Computed values

OFR2 run on orthorhombic Sn2Fe (Fddd), spins alternating (010) planes (remark: doubtful: it includes the strain energy of another functional's geometry) finished: energy relative to the ferromagnetically initialized state = 118.8 meV per Fe atom